| crystal | case | functional | remark | oxygen K-edge photoabsorption cross section at peak 1 of 2 [Mb] | O K-edge XAS intensity at the top of peak 2 of 2 (as a cross section) [Mb] |
|---|---|---|---|---|---|
| a-InGaZnO₄ cooled at a rate of 270 × 10¹² K/s | O atom (neighbours Ga at 1.82 Å (which has 4 O), Zn at 1.95 Å (4 O), In at 2.09 Å (3 O); 2.6 Å from the defect) at an O vacancy (charge 0; the missing O was bonded to 1 In and 3 Zn; nearest metals In at 1.4 Å, Zn at 1.7 Å, Zn at 2.1 Å, Zn at 2.4 Å and Ga at 3.7 Å), broadening = 1 eV, energy calibrated to expt. ZnO peak | r2SCAN with half a core hole | not checked against measurements; a learned potential made the glass | 1.25 | 0.54 |